Calculated properties

orthorhombic HgYCsSe3 (No. 63) by r2SCAN+rVV10 → calculated energy band gap 1.85 eV; vs observed: optical gap 2.54 eV (orthorhombic, single crystal, (001) face)
Cs2ThCl6 (Fm-3m) by TASK → calculated energy band gap 5.98 eV
orthorhombic Al4MgBa2Si (No. 59) by GGA-PBE → calculated energy band gap 0.00 eV
vacancy-ordered double perovskite PdCs2Br6 by HSE → calculated energy band gap 1.48 eV; vs observed: band gap 1.6 eV (vacancy-ordered perovskite, direct)
monoclinic Bi2TlO2Cl5 (No. 9) by HSE06+D3 → calculated energy band gap 2.46 eV
tetragonal PbI2 (No. 129) by HSE → calculated energy band gap 2.33 eV; vs observed: PbI2 (hexagonal, P-3m1): band gap 2.57 eV
orthorhombic Bi2ZnCa2 (No. 36) by HSE → calculated energy band gap 0.38 eV
monoclinic CuLiO2 (No. 12) by HSE → calculated energy band gap 2.32 eV